DFT results

Within r2SCAN on HSE06 geometries, vanadium replacing Ti in tetragonal strontium titanium trioxide (No. 140) (charge 0, spin 1/2, about C1 symmetry, nucleus: O with 1 V at 1.75 Å, 1 Ti at 2.19 Å and 2 Sr at 2.70 to 2.73 Å, 1.75 Å from the atom with the most spin) (remark: some of the distortion may be the host's own) is found to have a quadrupole coupling eQVzz/h of ¹⁷O of -0.52 MHz and a net spin on the atom (in its Voronoi cell) of -0.052 electrons.

Within r2SCAN on HSE06 geometries, a defect pair of Ge replacing Y and a H interstitial in cubic yttrium sesquioxide (charge -1, spin 1/2, on the Y site with 6 O at a mean 2.28 Å, about C1 symmetry, nucleus: O with 1 Ge at 1.93 Å and 3 Y at 2.24 to 2.41 Å, 1.93 Å from the atom with the most spin) (remark: this charge is never the stable one) is found to have a quadrupole coupling eQVzz/h of ¹⁷O of -2.70 MHz and a net spin on the atom (in its Voronoi cell) of 0.057 electrons.

Interstitial C in β-Ga2O3 (C2/m) (charge +1, spin 1/2, about C1 symmetry, nucleus: O with 1 C at 1.34 Å and 2 Ga at 1.93 to 2.05 Å, 1.34 Å from the atom with the most spin) was studied in PBEsol on HSE06 geometries (remark: this charge is never the stable one; the sign means little, as η is near 1), where its quadrupole coupling eQVzz/h of ¹⁷O equals 7.12 MHz.

Within DD-PBE0 on HSE06 geometries, a defect pair of Mg replacing Hf and Si replacing Hf in o-hafnium(IV) oxide (No. 29) (charge -3, spin 1/2, about C1 symmetry, nucleus: O with 1 Si at 1.67 Å, 1 Mg at 2.11 Å and 1 Hf at 2.14 Å, 1.67 Å from the atom with the most spin) (remark: the electron may be partly the host's own; the sign means little, as η is near 1) is found to have a quadrupole coupling eQVzz/h of ¹⁷O of 2.89 MHz.

A defect pair of Ti replacing Mg and an O vacancy in rock-salt magnesium monoxide (charge 0, spin 1, about C4v symmetry, nucleus: O with 5 Mg at 2.08 to 2.12 Å and 1 Ti at 2.14 Å, 2.14 Å from the atom with the most spin, mean of 4 alike) was studied in r2SCAN on HSE06 geometries, where its quadrupole coupling eQVzz/h of ¹⁷O equals 0.76 MHz and its net spin on the atom (in its Voronoi cell) equals 0.040 electrons.

Within r2SCAN on HSE06 geometries, Ge on Zr's site next to Sc on Zr's site in monoclinic ZrO2 (P21/c) (charge 0, spin 1/2, about C1 symmetry, nucleus: O with 1 Ge at 1.86 Å and 1 Zr at 2.17 Å, with the most spin) (remark: a lower, rearranged state exists) is found to have a quadrupole coupling eQVzz/h of ¹⁷O of 8.70 MHz and a net spin on the atom (in its Voronoi cell) of 0.534 electrons.

Within HSE06, Nb on Al's site in α-Al2O3 (R-3c) (charge +1, spin 1/2, about C1 symmetry, nucleus: O with 3 Al at 1.86 to 1.99 Å and 1 Nb at 2.01 Å, 2.01 Å from the atom with the most spin) (remark: the sign means little, as η is near 1) is found to have a quadrupole coupling eQVzz/h of ¹⁷O of 2.57 MHz and a field-gradient asymmetry η of 0.93.

Within r2SCAN on HSE06 geometries, a defect pair of O replacing P and a Ga vacancy in zinc-blende gallium monophosphide (No. 216) (charge -1, spin 1/2, about C1 symmetry, nucleus: O with 3 Ga at 1.99 Å, part of the defect, 4.23 Å from the atom with the most spin) is found to have a quadrupole coupling eQVzz/h of ¹⁷O of 7.37 MHz and a net spin on the atom (in its Voronoi cell) of 0.002 electrons.

A defect pair of F replacing O and Zr replacing La in hexagonal lanthanum sesquioxide (charge +1, spin 1/2, on the O site with 6 La at a mean 2.73 Å, about C1 symmetry, nucleus: O with 1 Zr at 2.14 Å and 3 La at 2.31 to 2.37 Å, 2.14 Å from the atom with the most spin) was studied in HSE06 (remark: the sign means little, as η is near 1), where its quadrupole coupling eQVzz/h of ¹⁷O equals 1.15 MHz and its field-gradient asymmetry η equals 0.99.

Ga on Hf's site next to N on O's site in HfZrO4 (Pc) (polar orthorhombic phase, Hf and Zr in alternate (001) planes, charge +3, spin 1/2, on the O site with 1 Hf and 2 Zr at a mean 2.11 Å, about C1 symmetry, nucleus: O with 1 Ga at 1.88 Å, 2 Zr at 2.17 to 2.27 Å and 1 Hf at 2.25 Å, 2.83 Å from the atom with the most spin) was studied in r2SCAN on HSE06 geometries, where its quadrupole coupling eQVzz/h of ¹⁷O equals -2.21 MHz and its net spin on the atom (in its Voronoi cell) equals 0.013 electrons.

Li on Zn's site next to Mg on Zn's site in InGaZnO4 (P2/m) (Ga and Zn ordered in rows, charge +1, spin 1, about Cs symmetry, nucleus: O with 1 Li at 1.92 Å and 3 In at 2.14 to 2.15 Å, 2.84 Å from the atom with the most spin) was studied in r2SCAN on HSE06 geometries, where its quadrupole coupling eQVzz/h of ¹⁷O equals 2.22 MHz and its net spin on the atom (in its Voronoi cell) equals 0.105 electrons.

Within r2SCAN on HSE06 geometries, a defect pair of Al replacing Ge and N replacing O in hexagonal germanium(IV) oxide (charge +1, spin 1/2, about C1 symmetry, nucleus: O with 2 Ge at 1.72 to 1.75 Å, 3.0 Å from the atom with the most spin) is found to have a quadrupole coupling eQVzz/h of ¹⁷O of -7.86 MHz and a net spin on the atom (in its Voronoi cell) of 0.015 electrons.

A defect pair of Sb replacing Sn and a Sn vacancy in rutile tin(IV) oxide (charge -2, spin 1/2, about C1 symmetry, nucleus: O with 2 Sn at 2.06 to 2.09 Å, with the most spin) was studied in r2SCAN on HSE06 geometries (remark: not fully relaxed), where its quadrupole coupling eQVzz/h of ¹⁷O equals -12.8 MHz and its net spin on the atom (in its Voronoi cell) equals 0.840 electrons.

Within r2SCAN on HSE06 geometries, a defect pair of F replacing O and Mg replacing Ti in rutile titanium(IV) oxide (No. 136) (charge 0, spin 1/2, about C1 symmetry, nucleus: O with 3 Ti at 1.93 to 2.06 Å, 2.69 Å from the atom with the most spin, mean of 2 alike) (remark: this charge is never the stable one) is found to have a quadrupole coupling eQVzz/h of ¹⁷O of 1.48 MHz and a net spin on the atom (in its Voronoi cell) of 0.046 electrons.

Within r2SCAN on HSE06 geometries, a defect pair of C replacing O and Ti replacing In in bixbyite diindium trioxide (charge +2, spin 1/2, on the In site with 6 O at a mean 2.19 Å, about C1 symmetry, nucleus: O with 4 In at 2.11 to 2.25 Å, 3.45 Å from the atom with the most spin) is found to have a quadrupole coupling eQVzz/h of ¹⁷O of 1.72 MHz and a net spin on the atom (in its Voronoi cell) of 0.025 electrons.